First-principles data

Compound & Symmetry & System & Functional & Remark & Result & measured \\
\hline
TaNbW2Se8 (tantalum niobium tungsten selenide) & #156 & neutral W vacancy (VW) (site 1 of 2), calculated in a cell of 36 atoms & rVV10 & - & DOS within ~0.4 eV of E_F 0.652 states/eV per atom & - \\
Al3InAs2Sb2(11-20) & #156 & 10.6 Å thick film & MS-B86bl & - & electron affinity 3.7 eV & - \\
Rb2NaRuF6 & Fm-3m & - & r2SCAN+D3(BJ) & - & magnetic moment per atom 0.1 μB per atom & - \\
Ca2PdIn & P4/mmm & neutral H interstitial, 32-atom cell, from the pure elements & vdW-DF-cx & doubtful: it includes the strain energy of another functional's geometry & ΔE_f -0.5 eV & - \\
NbS2 (niobium(IV) sulfide) & #187 & nanosheet, thickness of 3 layers & DFT-LDA & - & calculated E_gap 0.0 eV & bulk NbS2 (2H, P63/mmc): band gap 0 eV (a metal, no gap) \\
In4Cu4TeSe3S4 & #1 & - & PBEsol+U & doubtful: it includes the strain energy of another functional's geometry & mixing energy relative to CuInSeS and CuInTeS in the P1 structure 8.774 meV atom⁻¹ & - \\
Sc5GaN6 (scandium gallium nitride) & #12 & (010) facet, 4.7 Å thick film & DFT-LDA & doubtful: it includes the strain energy of another functional's geometry & E_surf 3.3 J/m2 & - \\
ordered As2S1.5Te1.5 & #8 & nanosheet, 1 monolayer & DFT-LDA & - & conduction-band effective mass 0.13 m_e & - \\
BaBiO3 (barium bismuth oxide) & #146 & neutral Bi vacancy (VBi) (site 1 of 2), calculated in a cell of 30 atoms & DFT (PBEsol) & - & avg. 1NN radial relaxation around the defect (+ outward, − inward) 0.186 Å; largest atomic shift in the host crystal 1.103 Å & - \\
PdSn & P63/mmc & (11-20) surface, 4.1 Å film & HSE06 hybrid DFT & doubtful & DOS within ~0.2 eV of E_F 0.511 states/eV per atom & - \\
FeSi2 & P4/mmm & (001) surface, 10.2 Å film & r2SCAN meta-GGA & - & E_surf 2.3 J/m2 & - \\
Al4InAs2Sb3(010) & #8 & 6.4 Å thick film & DFT (PBEsol) & - & electron affinity 5.0 eV & - \\